Calculated properties

r2SCAN ΔSCF on r2SCAN+rVV10 geometries run on W(110) (clean surface), surface W atom (bonded to 10 W, and to C and Al of the adsorbate; 0.1 Å above the adsorbate-free surface's top heavy atom; one of 2 alike) beside intact adsorbed AlEt3, coverage 0.88 per nm² (remark: its lab check passed, but had no case like this; at best metastable, as a reacted form is lower) finished: core-level W 4f7/2 binding energy (from the Fermi level, calibrated to one measured line) = 31.11 eV, core-level W 4f7/2 binding-energy shift (relative to the substrate's own line) = -0.28 eV, initial-state part of the W 4f7/2 shift (relative to the substrate's own line) = -0.14 eV, final-state (screening) part of the W 4f7/2 shift (relative to the substrate's own line) = -0.14 eV